Calculated properties

elementary step *Al(N(CH3)2)F → *Al(N(CH3)2) + *F on the Al termination of NiAl(100) / harmonic transition-state theory on optB88-vdW//rev-vdW-DF2 (remark: the same calculation in rev-vdW-DF2 missed its lab check on barriers) / log10 kf(200 °C) in s⁻¹ 6.6 / log10 kf(300 °C) in s⁻¹ 7.6 / log10 kf(400 °C) in s⁻¹ 8.3 / 300 °C reverse rate constant per site at unit coverages, log10(k/s⁻¹) 7.8